DFT results

With r2SCAN+rVV10, we obtain for the etch step F2(g) → F (on the site's neighbour Ge and a further Ge) + F (on the site's own Ge), with the surface's Ge-Ge parted (the first reaction of F2 near the Ge-Ge back bond of (*Ge)3GeF) on H/Ge(111) at a coverage of one H on every top-layer Ge atom (lateral cell size: 1.25 nm²) a change in the cell's outward dipole (with the products adsorbed, from the surface before the step) of -0.19 e Å.
With r2SCAN+rVV10, we obtain for the band of the antisymmetric Hf-O stretch of O bonded to three Hf (mixed with the skeletal bend at Hf bonded to seven O; the 3rd highest in wavenumber of 3 such; one mode per cell) at the reacting site after the step O-H* + HfCl4 → O-HfCl3* + HCl on hydroxylated (001)-oriented monoclinic HfO2 surface with 7.6 × 10¹⁴ bridging OH/cm² (slab model with a cell area of 1.1 nm²) (remark: the product may have lower forms) a mean length of the stretching bonds of 2.089 Å and a Cartesian force constant between the bond's two atoms (along the bond) of 6.3 eV/Å².
Calculations on B2 TiRe with r2SCAN with spin–orbit coupling + Boltzmann transport (remark: the same calculation in r2SCAN missed its lab check) yield an electron mean free path at 295 K, as ρλ over the phonon-limited resistivity of 9.69 nm and a current-weighted electron mean free path at 295 K of 10.5 nm.
With transition-state theory on r2SCAN+rVV10 with PBEsol's prefactor, we obtain for a single Rh adatom at a B-type step on Rh(111) (remark: this method missed its lab check on barriers; the slab's magnetism may be an artefact) a rate per path of hopping on the terrace (25 °C) of 8.7e+08 s⁻¹, a rate per path of hopping on the terrace (100 °C) of 4.2e+09 s⁻¹, a rate per path of hopping on the terrace (250 °C) of 2.5e+10 s⁻¹ and a rate per path of hopping on the terrace (400 °C) of 6.8e+10 s⁻¹.